| Compound | Case | Functional | Remark | Harmonic band position averaged over modes with intensities as weights [cm-1] |
|---|---|---|---|---|
| α-cristobalite SiO2(101) with 4.9 single silanols per nm² | band of the torsion of OH bonded to Si (2 modes per cell) at the reacting site before the step Hf-O-H* + ZrCl4 → Hf-O-ZrCl3* + HCl (earlier: HfCl4 binds at O-H and loses Cl as HCl, then H2O replaces the grafted group's Cl with OH, releasing HCl (three times)), 1.6 nm² cell | r²SCAN+rVV10 | such values missed their lab check in r2SCAN+rVV10 | 828 |